Calculated properties

RuCuAl12 (Amm2), at 5 GPa; DFT-PBEsol; lowest optical phonon at the zone centre (negative if imaginary): -38.53 cm⁻¹
SiGe (Pmma); DFT-PBEsol; transverse speed of sound in a polycrystal: 3.789 km/s; elastic Debye temperature: 450.3 K
Sr2TiN2Br2 (I4/mmm), +0.8% uniaxial strain along [001]; DFT-PBE; volume: 21.8 Å³/atom
TaNbGe2Si4 (Pmmm), at 2.5 GPa; DFT-PBE; density of states within about 0.2 eV of the Fermi level: 0.385 states/eV per atom
HfCu5 (F-43m), at 10 GPa; DFT-PBE; volume: 12.8 Å³/atom
BaMgSeTe (R3m); DFT-PBE; formation energy: -1.37 eV/atom
PbZrO3 (PZO) (Amm2); DFT (LDA); calculated smallest direct gap: 2.825 eV
InScZnO4 (R3m), -1.6% biaxial strain in the (11-20) plane; DFT-PBEsol; volume: 12.4 Å³/atom
In3GaSe3S, 2D form, -1.5% biaxial strain in its plane; DFT-PBEsol; calculated band gap: 1.80 eV
Zr4GeO10 (R-3m); DFT-PBEsol; hole mass (harmonic mean over directions): 1.273 m_e
PdP2 (palladium diphosphide) (C2/c), +1% biaxial strain in the (001) plane; DFT-PBE (remark: doubtful); calculated smallest direct gap: 0.769 eV
PbHgTe2 (R3m); r²SCAN+D3(BJ); hole mass (harmonic mean over directions): 0.351 m_e
Ba2ZrTiO6 (P4/mmm), at 8 GPa; rev-vdW-DF2 (remark: doubtful); electron effective mass: 0.66 m_e
Zn2SnGeO6 (C2/m), -1% uniaxial strain along [001]; DFT-PBEsol; calculated band gap: 1.53 eV
LuBaPI2 (P-6m2), at 6 GPa; hybrid DFT (HSE06); calculated band gap: 1.10 eV
La4Hf3O12 (R-3); TPSS; electron effective mass: 1.72 m_e